When Ru3O8 (P2_1/c) (double counting: following, bands: pbesol, kelvin: 600) is calculated with PBEsol+DMFT at 600 K, paramagnetic, the band gap of the paramagnetic state from DMFT is 0.0 eV, the DMFT mass renormalization is 1.30, the DMFT Sommerfeld coefficient per mole of formula units is 22.7 mJ/(mol K²), the largest long-lived local moment along one axis in paramagnetic DMFT is 0.35 μ_B and the largest unscreened (instantaneous) local moment along one axis within DMFT is 1.72 μ_B.
We ran r²SCAN on V3Fe5Zn2 (Cm) and found that its average volume per atom is 12.6 Å^3/atom.
When MoCrP2 (P-6m2) is calculated with r²SCAN, the average volume per atom is 14.1 Å^3/atom.
We ran r²SCAN on Ni4SbAs3 (P21/m) and found that its mass per unit volume is 8.10 g/cm3, its ΔE vs. competing phases is 34 meV per atom, its cohesive energy per atom is 3.98 eV per atom and its density of states at the Fermi level is 0.49 per eV per atom.
When Rh40Be19Si21 (P4/mmm) is calculated with r²SCAN, the ΔEf is -0.83 eV per atom.
We ran HSE06 on SrBi5O9 (P1) and found that its calculated electronic band gap is 1.57 eV.
We ran r²SCAN on TcMn2C (Pnma) and found that its ΔEf is 0.01 eV per atom.
We ran r2SCAN+U on CuFeRh2O5 (Cmc21) and found that its average volume per atom is 11.2 Å^3/atom.